| Crystal | Case | Theory | Remark | Isotropic ¹³C hyperfine coupling constant [MHz] | ¹³C anisotropic hyperfine parameter b (A∥ = a + 2b) [MHz] |
|---|---|---|---|---|---|
| cubic diamond (carbon) | Be-vacancy complex (Be_C–Va_C), charge +1, spin 1/2, about Cs symmetry, nucleus: C with 3 C at 1.50 to 1.51 Å and 1 Be at 2.03 Å, with the most spin | r2SCAN on HSE06 geometries | may not be the lowest state of this charge; in a test radical the isotropic part was over 25% off the all-electron value | 92.8 | 30.3 |